Simulation summary

With DD-PBE0 on HSE06 geometries, we obtain for Hf-site W (W_Hf) in HZO (#7) (polar o-phase, layer-ordered Hf/Zr (alternating (001) planes), q = 0, S = 1 state, quasi-C1 symmetry) a total spin population on the Hf atoms of 0.03 electrons, a total spin population on the O atoms of 0.42 electrons, a total spin population on the W atoms of 1.50 electrons and a total spin population on the Zr atoms of 0.05 electrons. With HSE06, we obtain for Hf-site vanadium in monoclinic hafnium oxide (charge state 0, total spin 1/2, approximate point group C1) a total spin population on the Hf atoms of 0.01 electrons, a total spin population on the O atoms of -0.03 electrons and a total spin population on the V atoms of 1.02 electrons.